Task: estimate the SCAN result for wurtzite SiGe (space group P63mc).
Answer: volume 21.3 A^3/atom

Task: estimate the HSE06@PBE result for Na₂HgO₂ (space group I4/mmm) (+2.4% equibiaxial strain in (001), other strain components zero).
Answer: theoretical energy gap 3.16 eV